{"formula": "ZnGa2S4", "sg": "I-42m", "case": "(101) surface, 18.6 Å film", "xc": "r²SCAN", "surface energy γ [J/m^2]": 0.63}
{"formula": "AlGaAs2", "sg": "Cm", "case": "(010) surface, 17.9 Å film", "xc": "PW91", "remark": "doubtful: it includes the strain energy of another functional's geometry", "surface energy γ [J/m^2]": 0.57}
{"formula": "TaWN2", "sg": "P3m1", "case": "(11-20) surface, 4.5 Å film", "xc": "PBE", "remark": "doubtful: it includes the strain energy of another functional's geometry", "surface energy γ [J/m^2]": 1.42}
{"formula": "Ta2O5", "sg": "Pmmn", "case": "(010) surface, 6.6 Å film", "xc": "PBEsol", "remark": "doubtful: it includes the strain energy of another functional's geometry", "surface energy γ [J/m^2]": 0.88}
{"formula": "PtCuAl4", "sg": "I422", "case": "(100) surface, 6.1 Å film", "xc": "WC", "surface energy γ [J/m^2]": 1.65}
{"formula": "CoNiGeSi", "sg": "Pmc21", "case": "(110) surface, 8.4 Å film", "xc": "PBEsol", "surface energy γ [J/m^2]": 1.84}
{"formula": "indium gallium antimonide (In2Ga3Sb5)", "sg": "Imm2", "case": "(100) facet, film thickness 8.9 Å", "xc": "PBEsol", "surface energy γ [J/m^2]": 0.50}
{"formula": "monoclinic magnesium tungstate (001)", "case": "film thickness 7.4 Å", "xc": "PET-MAD-S 1.6 (machine-learned potential)", "surface energy γ [J/m^2]": 1.31}
{"formula": "MoPtNi", "sg": "Imm2", "case": "(100) surface, 6.7 Å film", "xc": "PBE", "remark": "doubtful: it includes the strain energy of another functional's geometry", "surface energy γ [J/m^2]": 2.72}
{"formula": "wurtzite zinc sulfide (10-10)", "case": "film thickness 13.1 Å", "xc": "Stillinger-Weber (force field)", "surface energy γ [J/m^2]": 1.03}
{"formula": "TiSiN2O", "sg": "Cc", "case": "(010) surface, 8.7 Å film", "xc": "TPSS", "remark": "doubtful: it includes the strain energy of another functional's geometry", "surface energy γ [J/m^2]": 1.53}
{"formula": "wurtzite aluminum nitride (11-20)", "sg": "P6_3mc", "case": "film thickness 9.4 Å", "xc": "MACE-MPA-0 (machine-learned potential)", "surface energy γ [J/m^2]": 2.12}
{"formula": "Ag2Al5", "sg": "R-3m", "case": "(11-20) surface, 5.7 Å film", "xc": "PBEsol", "remark": "doubtful: the cells may differ in a second way, such as a distortion that only some of them made, so their differences needn't come from the stated change", "surface energy γ [J/m^2]": 1.04}
{"formula": "Ag4GeCS6 (010)", "sg": "Cm", "case": "film thickness 11.8 Å", "xc": "PBE", "surface energy γ [J/m^2]": 0.05}
{"formula": "Ga4PAs2Sb (010)", "sg": "Cm", "case": "film thickness 4.1 Å", "xc": "PET-OMat-S (machine-learned potential)", "surface energy γ [J/m^2]": 0.41}
{"formula": "lithium vanadium aluminum oxide (Li2VAlO4)", "sg": "Pmmn", "case": "(100) facet, film thickness 6.0 Å", "xc": "CHGNet 0.3.0 (machine-learned potential)", "surface energy γ [J/m^2]": 0.40}
{"formula": "face-centered cubic titanium (110)", "case": "film thickness 5.7 Å", "xc": "PBE", "remark": "doubtful: it includes the strain energy of another functional's geometry", "surface energy γ [J/m^2]": 1.90, "experiment": "Ti (phase not stated): mean surface energy 1.7 J/m² (high temperature, printed temperature unit doubtful)"}
{"formula": "wurtzite boron phosphide (10-10)", "case": "film thickness 5.5 Å", "xc": "PBEsol", "surface energy γ [J/m^2]": 1.63}
{"formula": "GeSc2Te4 (100)", "sg": "I-4m2", "case": "film thickness 14.6 Å", "xc": "PBEsol", "surface energy γ [J/m^2]": 0.34}
{"formula": "Li3PS2Se2", "sg": "Fmm2", "case": "(110) surface, 5.8 Å film", "xc": "PET-OMAD-S (machine-learned potential)", "surface energy γ [J/m^2]": 0.28}
{"formula": "TaSiC2 (11-20)", "sg": "R3m", "case": "film thickness 9.6 Å", "xc": "SevenNet-l3i5 (machine-learned potential)", "surface energy γ [J/m^2]": 1.76}
{"formula": "magnesium zinc oxide (MgZn4O5)", "sg": "C2/m", "case": "(100) facet, film thickness 13.0 Å", "xc": "r²SCAN+D4", "surface energy γ [J/m^2]": 2.46}
{"formula": "Mn2ZnAl", "sg": "P4/mmm", "case": "(110) surface, 3.8 Å film", "xc": "PBEsol", "surface energy γ [J/m^2]": 2.06}
{"formula": "L12 Pt3Fe", "sg": "Pm-3m", "case": "(111) surface, 4.5 Å film", "xc": "PET-OMat-S (machine-learned potential)", "remark": "not the ground state", "surface energy γ [J/m^2]": 1.56}
{"formula": "InAlCTe (11-20)", "sg": "R3m", "case": "film thickness 5.3 Å", "xc": "MACE-MPA-0 (machine-learned potential)", "surface energy γ [J/m^2]": 0.56}
{"formula": "NaCuO2 (sodium cuprate(III))", "sg": "C2/m", "case": "(010) facet, film thickness 6.9 Å", "xc": "PET-MAD-S 1.6+D3(BJ) (machine-learned potential)", "surface energy γ [J/m^2]": 2.50}
{"formula": "Fe (iron)", "sg": "Fm-3m", "case": "(110) facet, film thickness 10.8 Å", "xc": "EAM (force field)", "surface energy γ [J/m^2]": 2.38, "experiment": "Fe (δ, Im-3m): mean surface energy 2.22 J/m² (high temperature, near melting point)"}
{"formula": "TiRuNiAl intermetallic", "sg": "P4mm", "case": "(110) facet, film thickness 4.3 Å", "xc": "SevenNet-l3i5 (machine-learned potential)", "surface energy γ [J/m^2]": 1.58}
{"formula": "MgZn3O4", "sg": "Amm2", "case": "(010) surface, 11.7 Å film", "xc": "BLYP", "remark": "doubtful: it includes the strain energy of another functional's geometry", "surface energy γ [J/m^2]": 2.44}
{"formula": "rhenium nitride (Re3N)", "sg": "P-6m2", "case": "(11-20) facet, film thickness 7.0 Å", "xc": "rev-vdW-DF2", "remark": "doubtful: it includes the strain energy of another functional's geometry", "surface energy γ [J/m^2]": 4.20}
{"formula": "CoAg2Cu intermetallic", "sg": "C2/m", "case": "(010) facet, film thickness 4.0 Å", "xc": "EAM (force field)", "surface energy γ [J/m^2]": 1.38}
{"formula": "zinc-blende gallium antimonide (110)", "case": "film thickness 17.1 Å", "xc": "PBEsol", "remark": "doubtful: it includes the strain energy of another functional's geometry", "surface energy γ [J/m^2]": 0.57}